First-principles data

the gas-phase reaction RhCl(CO)2 → Rh(CO)2 + Cl was studied in a collision-limit estimate on CCSD(T)//PBE0-D3(BJ) (remark: not checked against measurements), where its log10 of an upper bound on the high-pressure rate constant in s⁻¹ (200 °C) equals -23.1, its log10 of an upper bound on the high-pressure rate constant in s⁻¹ (300 °C) equals -16.1 and its log10 of an upper bound on the high-pressure rate constant in s⁻¹ (400 °C) equals -11.2.
Within r2SCAN+rVV10, Ni_5 on O-terminated TiN(111), O filling every site of the next N layer (lowest flat-lying form) (remark: an idealized termination) is found to have a shortest Ni-Ni distance within the cluster of 2.25 Å, a shortest distance to a surface O atom of 1.88 Å, a net Bader charge on the cluster of 1.75 e, a net Hirshfeld spin moment on the cluster of 6.0 μB and an adhesion energy against the free cluster frozen in this shape (positive if bound) of 5.44 eV.
the gas-phase dissociative ionization e⁻ + CoH(chd) → CoH⁺ + chd + 2 e⁻ (chd: 1,3-cyclohexadiene) was studied in PBE0-D3(BJ)//ωB97X-D3(BJ) (remark: not checked against measurements), where its thermochemical threshold energy at 0 K equals 9.68 eV.
Within transition-state theory on rev-vdW-DF2//r2SCAN+rVV10, the reaction [C5H7O2]* + HfCl4 → Cl* + [C5H7O2]HfCl3* at a full inhibitor layer of acetylacetone (enol) (bound by Hacac + OH* → C5H7O2* + H2O; 2.8 per nm²) on wurtzite CoO(0001) with 5.7 bridging OH per nm² (a model of cobalt's native oxide) (1.40 nm² cell, gas at 10 Pa) (remark: not checked against measurements; from a constrained structure, not a true saddle; this method nearly closes the oxide's gap; with estimated vibrations) is found to have a Arrhenius activation energy of the reaction from the adsorbed state (250 °C) of 0.69 eV, a log10 of the rate constant of the reaction from the adsorbed state in s⁻¹ (250 °C) of 6.4 and a log10 of the reaction probability per collision (250 °C) of 0.0.
Within RPBE//rev-vdW-DF2, the reaction HCO* → CO* + H* on Al/Ir-terminated IrAl(110) is found to have an activation barrier from the adsorbed reactant of 0.71 eV.
The reaction O-[C3H9Si]* + HfCl4 → O-HfCl3* + [C3H9Si]Cl at a full inhibitor layer of (dimethylamino)trimethylsilane (bound by SiMe3(NMe2) + H* → SiC3H9* + C2H7N; 3.4 per nm²), less one molecule per cell, on amorphous InGaZnO4 with 6.9 OH per nm² (1.16 nm² cell, gas at 10 Pa) was studied in transition-state theory on rev-vdW-DF2//r2SCAN+rVV10 (remark: not checked against measurements; includes a rearrangement of the surface; one patch of a glass that a learned potential made; the slab has a lower form; with estimated vibrations), where its log10 of the net rate per site in s⁻¹, ignoring competing reactions (150 °C) equals -10.8, its log10 of the net rate per site in s⁻¹, ignoring competing reactions (250 °C) equals -8.9 and its log10 of the net rate per site in s⁻¹, ignoring competing reactions (350 °C) equals -7.6.
Within ωB97M-V/SMD//B3LYP-D4, the wet-etch step in which aqueous OH⁻ breaks the Ge-H bond of SiGe (modeled as the cluster Ge(SiH3)2(OH)-H) (3 further explicit waters, etchant at 1 mol/L, a second alternative to the lowest path found, direct path with no adduct) (remark: this method missed its lab check; ωB97M-V's barriers for Ge and SiGe are far above those from measured etch rates) is found to have a Gibbs energy barrier at 25 °C (largest rise from the reactants or any minimum reached first) of 107.5 kJ/mol.
Within rev-vdW-DF2, one Sn atom on suspended single-layer 1H-TaS2 containing one Ta vacancy (remark: not checked against measurements; a trap on the path costs more to leave; leaving the opening costs more) is found to have a barrier to pass through the sheet from where it lands of 0.49 eV.
A Zn atom (bonded to 4 O; 3.45 Å from the defect) at interstitial H (charge -1; as a hydroxyl; nearest metals Zn at 2.2 Å, In at 2.5 Å, In at 2.7 Å, Ga at 3.3 Å and Ga at 3.3 Å) in amorphous In-Ga-Zn oxide (In:Ga:Zn = 3:1:2) was studied in r²SCAN (remark: not checked against measurements; a learned potential made the glass; the structure isn't a minimum in HSE06; it may ionize in a larger cell; metals trap two of the electrons, and in HSE06 such forms are almost never as stable as charge +1; includes a lasting rearrangement of the glass; without the cell's charged background, about 0.2 eV higher per unit of positive charge; with the core hole its sign may differ), where its initial-state Zn 1s binding-energy shift (relative to its element's mean in the defect-free film) equals 0.47 eV and its initial-state Zn 1s binding-energy shift (relative to the same atom without the defect) equals 0.67 eV.
the rupture of the silicon–silicon bond in a SiH(SiH3)2-SiH3 cluster representing silicon by HF together with H3O⁺ in aqueous medium (3 further explicit waters, etchant at 1 mol/L, its parts already together, an alternative to the lowest path found, direct path with no adduct) was studied in ωB97M-V/C-PCM//B3LYP-D4 (remark: this method missed its lab check), where its Gibbs energy barrier at 25 °C (largest rise from the reactants or any minimum reached first) equals 168.9 kJ/mol.
Ru–Si vacancy pair in Ru2Si [Pnma, no. 62] was studied in RPBE (remark: the same calculation in r2SCAN missed its lab check on diffusion in compounds; its lowest form is 2 × Ru vacancy plus Ru on Si's site; a lower path may exist), where its saddle-point energy relative to the unreconstructed defect (along b) equals 1.40 eV, its migration barrier (along c) equals 1.92 eV, its activation energy of diffusion, formation plus migration (along c, stoichiometric crystal at 300 °C) equals 5.16 eV, its migration barrier counted from the lowest metastable state on its path (along c) equals 1.54 eV and its saddle-point energy relative to the unreconstructed defect (along c) equals 1.45 eV.
Within ωB97X-D3(BJ), gaseous SiH4 (name: silane) is found to have a zero-point energy of 0.857 eV, a lowest harmonic wavenumber of 932 cm-1 and a highest harmonic wavenumber of 2265 cm-1.
Within r2SCAN + transition-state theory with r2SCAN vibrations, Al_ad on Al-terminated RuAl(111) (CsCl type) (ideal cut, lowest-energy termination) (remark: this method missed its lab check on pure metals' adatoms; this ideal face wouldn't be stable in equilibrium; uses lower magnetic states in which it wasn't relaxed) is found to have a log10 of the defect's own diffusion coefficient in cm²/s at 300 °C of -10.4.
Cu4 cluster on Ta(110) (lowest form found, unreacted with the surface) was studied in GGA-PBEsol (remark: the same calculation in r2SCAN+rVV10 missed its lab check), where its binding energy per atom against isolated adatoms (positive if bound) equals 0.12 eV, its energy to detach one atom as an isolated adatom equals 0.16 eV, its energy per atom relative to the bulk metal equals -0.03 eV, its binding energy per atom against free atoms (positive if bound) equals 4.11 eV and its energy to split into adsorbed clusters of 2 and 2 atoms equals 0.20 eV.
Ge2H6 adsorbed on bare Si0.5Ge0.5(100), with buckled dimers (p(2×2)) (1.22 nm² cell, gas at 10 Pa) was studied in transition-state theory on HSE06-D3(BJ)//r2SCAN+rVV10 (remark: not checked against measurements; one random arrangement of the alloy), where its log10 of the equilibrium fractional coverage by the intact molecule, ignoring reactions (250 °C) equals -4.0.
4H-SiC (P63mc) with a substitutional Bi concentration of 3.0×10²¹/cm³ (6.25% of C lattice sites) (periodic array of neutral dopants, site beside 4 Si (hexagonal), at the undoped r2SCAN lattice, site symmetry 3m, no spin-orbit coupling) was studied in LAK on r2SCAN geometries (remark: not checked against measurements; another form is close in energy, and other methods may prefer it; the valence band edge is ill-defined), where its calculated mean energy of the second-lowest minority-spin impurity band in the gap (above the valence band edge) equals 1.45 eV, its calculated bottom of the second-lowest minority-spin impurity band in the gap (above the valence band edge) equals 0.63 eV, its calculated top of the second-lowest minority-spin impurity band in the gap (above the valence band edge) equals 2.54 eV, its filling of the second-lowest minority-spin impurity band in the gap equals 95 %, its share on Bi of the second-lowest minority-spin impurity band in the gap equals 33 % and its share on Bi's neighbors of the second-lowest minority-spin impurity band in the gap equals 24 %.